Calculated properties

Compound & Space group & Case & Theory & Remark & Result \\
\hline
gas-phase dissociative ionization e⁻ + HfEt(NMe2)2 → HfEt(NMe2)⁺ (rearranged) + NMe2 + 2 e⁻ & - & - & PBE0-D3(BJ)//ωB97X-D3(BJ) & not checked against measurements & minimum energy thermochemically required for the reaction at 0 K 9.55 eV \\
amorphous InGaZnO4 (cooled at 3 K/ps) & - & In atom (bonded to 6 O at 2.07 to 2.25 Å), defect-free, quenched sample 2 & r²SCAN & such values missed their lab check, which had only other elements; a learned potential made the glass & nuclear quadrupole interaction constant C_Q(¹¹⁵In) -139 MHz; η$_{Q}$ 0.89 \\
unsupported 5-cation-layer ZrO$_{2}$ (101) slab cleaved from the tetragonal P42/nmc phase & - & O exchanged for NH on both surfaces at 4 per 45 Å² each, indexed to lattice parameters 3.6, 3.6 and 5.2 Å & r2SCAN+rVV10 & not checked against measurements; sensitive to the arrangement of H; the k-mesh can miss a band edge & ionisation energy (mean of both faces) 5.13 eV; electron affinity referenced to the mean vacuum level of the two surfaces 1.35 eV; calculated bandgap energy (counting any surface states) 3.8 eV \\
Li3Pb & Fm-3m & r2SCAN structure & r2SCAN + Boltzmann transport with a constant mean free path & this method missed its lab check & single-band carrier concentration at 295 K from the absolute value of the mean R$_{H}$ 2.54 ×10²² cm⁻³; μ$_{H}$(295 K) per nm of mean free path 1.92 cm² V⁻¹ s⁻¹ \\
a-SiO$_{2}$ (4.1 OH/nm²) & - & C atom (in C4H10AlO; bonded to 3 H and Al) of reacted AlMe2(OiPr) (split into C4H10AlO (on O) and CH3 (on Si)), adsorbed at a surface density of 0.69 × 10¹⁴ per cm² & PBEsol ΔSCF on r2SCAN+rVV10 geometries & its lab check passed, but had no case like this; one small patch, and a learned potential made the glass; the surface is metastable, as it has a lower form; other products may be lower & C 1s binding energy (referenced to the vacuum level of the adsorbate-free surface, calibrated to one measured line) 289.69 eV \\
reaction Rh(CO)* → Rh* + CO* on Rh(111) precovered with 9.9 AlCl per nm² & - & 1.01 nm² of surface per periodic cell & rev-vdW-DF2 & - & stretched Rh-C bond length in the TS geometry (bond breaking) 2.69 Å; TS imaginary mode frequency with a frozen slab (absolute value) 128 1/cm; net adsorbate charge at the transition state from Bader analysis -1.05 e; change in forward activation energy on including zero-point energy -0.07 eV \\
IrAl & Pm-3m & free-standing 1.06 nm thick (110) film, 5 atomic layers & RPBE on rescaled r2SCAN geometries & - & DOS at E$_{F}$ 0.414 states/(eV atom) \\
aqueous equilibrium [Zr(H2O)8]⁴⁺ ⇌ [Zr(OH)(H2O)6]³⁺ + H2O + H⁺ & - & - & r2SCAN-D4/SMD//B3LYP-D4 with 12 explicit outer waters & the same calculation in ωB97M-V/SMD missed its lab check; the method's mean absolute error on like measurements is 2.6 log units; a structure keeps a stray imaginary mode & pK_a at 25 °C -3.3 \\
surface reaction CH$_{3}$C_ads → CH$_{3}$_ads + C$_{ads}$ over Mo(110) & - & - & harmonic transition-state theory on rev-vdW-DF2 & this method missed its lab check on barriers & base-10 logarithm of the forward reaction rate constant in s⁻¹ at 200 °C -2.1; base-10 logarithm of the forward reaction rate constant in s⁻¹ at 300 °C 0.4; base-10 logarithm of the forward reaction rate constant in s⁻¹ at 400 °C 2.2; log10(k$_{rev}$/s⁻¹) at 300 °C, per site at unit coverages -0.2 \\
cubic AlAs & - & aluminum vacancy, minimum-energy configuration at every charge state & r²SCAN & the spin is unsure; not checked against measurements & principal value of the isotropic elastic dipole tensor, P, for q = 0 (positive = expansive) -2.4 eV \\
RuCl(CO)$_{3}$* + AlH$_{3}$Cl* → RuHCl(CO)$_{3}$* + AlH$_{2}$Cl* on Ru(0001) & - & - & rev-vdW-DF2 & this method missed its lab check; only an estimate, as no saddle converged & activation energy relative to the separately adsorbed reactants 1.14 eV \\
Si$_{4}$O$_{5}$N$_{2}$ with an amorphous structure & - & one CO molecule, bottleneck site of one cell, centred 2 Å from the nearest atom of the original gas-free glass, encircled by 7 Si, 1 N and 6 O ring atoms, nearest contact carbon to nitrogen at 2.20 Å & r2SCAN on r2SCAN+rVV10 geometries & not checked against measurements; a learned potential made the glass; for the intact gas, which may also react with the glass & activation energy of permeability (peak of the lowest-barrier path across the glass, gas-phase reference) 2.72 eV; migration barrier from the lowest-energy site to the highest saddle point on the most favorable path through the glass 2.61 eV \\
unsupported 3-cation-layer HfO$_{2}$ (010) slab cleaved from the monoclinic P21/c phase & - & clean slab & HSE06 on r2SCAN+rVV10 geometries & not checked against measurements; it may have no barrier to the lower form; only metastable & γ$_{surf}$ (mean of both faces) 2.1 J m⁻²; E$_{rel}$ (reference: bulk monoclinic P21/c) 1173.7 meV per cation; abs. face-to-face vacuum-level offset 0.00 eV \\
CH3OH adsorbed on Ni/Si-terminated NiSi(010) (axes b < a < c) & - & - & rev-vdW-DF2 & - & shortest interfacial O–Si bond, adsorbate O to surface Si 1.89 Å; max. C-H bond length (adsorbate) 1.10 Å; C–O bond length in the adsorbate 1.46 Å; O–H bond length in the adsorbate 1.02 Å \\
hydroxyl-terminated wurtzite ZnO(0001) with bridging OH at a surface density of 5.6 nm⁻² & - & C atom (in C2H6Al; bonded to 3 H and Al; C-Al 2.00 Å) of reacted AlMe2Cl (split into C2H6Al (on O) and Cl (on Zn)), adsorbed at a surface density of 0.92 × 10¹⁴ per cm² & PBEsol ΔSCF on r2SCAN+rVV10 geometries & its lab check passed, but had no case like this; the slab has an unscreened polarization field; the slab's own field lowers the top's lines by roughly 0.2 eV against the substrate's; other products may be lower & C 1s binding energy (referenced to the vacuum level of the adsorbate-free surface, calibrated to one measured line) 286.66 eV \\
CH$_{3}$O adsorbate on the Al/Sc-terminated Al$_{3}$Sc(111) facet & - & - & rev-vdW-DF2 & - & net atoms-in-molecules (AIM) charge of the adsorbate -0.96 e; adsorption-induced work function change at a coverage of one adsorbate per 1.16 nm² -0.46 eV; highest-frequency harmonic mode of the adsorbate 3011 1/cm \\
3R-MoS$_{2}$ & R3m & carbon substituting for sulfur, site 3a, first coordination shell 3 × Mo, average site–Mo distance 2.40 Å & DD-RSH-CAM & - & ε(0/-1) − E$_{v}$ 0.69 eV; E$_{c}$ − ε(0/-1) 0.69 eV \\
α-In$_{2}$Se$_{3}$-type In$_{2}$S$_{3}$ monolayer & - & at -4% biaxial strain, in a form that is polar, but stacked as AbBaC, on the polar form's lattice & GGA-PBEsol & not checked against measurements & energy difference ΔE with respect to the polar phase 12.26 meV per 5-atom cell \\
gaseous CuCl(vtms) & - & name: chloro(vinyltrimethylsilane)copper & ωB97M-V//ωB97X-D3(BJ) & not checked against measurements; the double hybrid and the other functionals disagree & vertical ionization potential 9.21 eV; adiabatic ionization potential with rearrangement of the cation 8.78 eV \\
Al & Fm-3m & defect pair of titanium and off-center sulfur, each replacing one aluminum atom,, separated by 2.42 Å, their lattice sites by 2.82 Å, 4 host atoms adjacent to both, 5 Al around S, 108-site supercell & r²SCAN & - & excess relaxation volume of the pair over the two separated defects combined -2.7 Å3; maximum displacement d$_{max}$ of the host atoms 0.05 Å; Ti Bader charge 0.99 e; nearest Ti–Al separation 2.78 Å; off-center displacement of Ti 0.03 Å; S Bader charge -1.62 e \\
amorphous oxide with a metal composition of In:Ga:Zn = 2:2:1 & - & O atom (of a hydroxyl; neighbours In at 2.17 Å (which has 6 O), In at 2.26 Å (5 O), In at 2.46 Å (6 O); H at 0.988 Å; 0.99 Å from the defect) at interstitial H (charge -1; as a hydroxyl; nearest metals Zn at 2.5 Å, In at 2.6 Å, In at 2.6 Å, Zn at 2.9 Å and Ga at 3.0 Å) & LAK ΔSCF on r2SCAN geometries & a learned potential made the glass; metals trap two of the electrons, and in HSE06 such forms are almost never as stable as charge +1; includes a lasting rearrangement of the glass; without the cell's charged background, about 0.2 eV higher per unit of positive charge & E$_{B}$(O 1s) − ⟨E$_{B}$(O 1s, defect-free film)⟩ 0.94 eV \\
gas-phase EI fragmentation SbBr$_{2}$(NH$_{2}$) + e⁻ → [SbBr(NH$_{2}$)]⁺ + Br + 2e⁻ & - & - & PBE0-D3(BJ)//ωB97X-D3(BJ) & not checked against measurements & minimum energy thermochemically required for the reaction at 0 K 10.16 eV \\
a-Si$_{2}$N$_{2}$O with NH$_{2}$, OH and NH surface densities of 1.7, 3.4 and 3.4 nm⁻² & - & reaction O-H* + RuO4 → O-RuO3(OH)*, cell footprint 1.18 nm² & rev-vdW-DF2//r2SCAN+rVV10 & not checked against measurements; its edge-sharing tetrahedra may be unusually reactive; one patch of a glass that a learned potential made; the slab has a lower form & reaction energy from the separated reactants to the adsorbed products 0.24 eV \\
free-standing (0001) film of 4 cation layers cut from hexagonal (P-3m1) La2O3 & - & +2% biaxially strained bare slab, indexed to a 3.9 × 3.9 × 6.1 Å cell & HSE06 on r2SCAN+rVV10 geometries & not checked against measurements; the k-mesh can miss a band edge & electron affinity from the bulk CBM, averaged over both surfaces 0.64 eV \\